DFT results

B1 magnesium monoxide, aluminum dopant on a magnesium site neighboring the hydrogen interstitial (Al_Mg–H_i), charge +1, spin 1/2, about Cs symmetry, nucleus: Mg with 1 H at 1.84 Å and 6 O at 2.03 to 2.43 Å, 1.84 Å from the atom with the most spin; DD-PBE0 on HSE06 geometries (remark: this charge is never the stable one; the isotropic part lacks core polarization); ²⁵Mg isotropic hyperfine coupling constant: -0.54 MHz; ²⁵Mg axial hyperfine parameter b (A∥ = a + 2b): -0.98 MHz